Simulation summary

ordered CaZnS1.5Se0.5 (space group Pm, no. 6)
functional: WC
hole effective mass (harmonic mean over directions): 0.532 m_e

BaAuAgSn2 (space group F222, no. 22)
functional: LDA
near-Fermi-level density of states (DOS, window half-width ≈ 0.4 eV): 0.394 states/eV per atom

Al2BiSbTe4 (space group P2/m, no. 10), under 3 GPa
functional: PBEsol
volume per atom: 25.8 Å^3/atom

Si4C3Ge (space group P-43m, no. 215), under 6 GPa
functional: MS1
volume per atom: 12.3 Å^3/atom